Calculated properties

According to r2SCAN, monoclinic CoHf<sub>2</sub>Si<sub>2</sub> (space group C2/m, #12) (under biaxial strain of +3% in the (001) plane, other dimensions fixed) (remark: doubtful) has an E<sub>strain</sub> of 34.74 meV per atom.
At the MACE-MPA-0 (machine-learned potential) level, ZrPd2NiSi4 (space group Pm) (+2.25% biaxial strain in the (100) plane, other dimensions held) shows an E<sub>strain</sub> of 12.86 meV per atom and an average in-plane stress (tensile positive) of 5.907 GPa.